compound  case  theory  remark  bond length averaged over the stretching bonds [Å]  Cartesian interatomic force constant along the bond [eV/Å²]  H-bond contact distance between H and O [Å]
SiO2 (amorphous, surface OH: 4.1 nm⁻²)  band of the O-H stretch of hydrogen-bonded OH bonded to Hf and Si (one mode per cell) at the reacting site after the step O-H* + (O)2Hf(NEtMe)2* → (O)3Hf(NEtMe)* + HNEtMe (earlier: Hf(NEtMe)4 binds at O-H and loses NEtMe as HNEtMe, then the grafted group loses NEtMe as HNEtMe to another O-H), 1.5 nm² cell  r2SCAN+rVV10  one small patch, and a learned potential made the glass; the product may have lower forms  0.974  42.9  1.88